Simulation summary

| formula | space group | method | electron mass m* in the basal (ab) plane [m_0] | effective mass of electrons along the crystallographic c axis [m_0] |
|---|---|---|---|---|
| Ba4CrAs4 | P4_2/nmc | r2SCAN+rVV10 | 1.1 | 3.0 |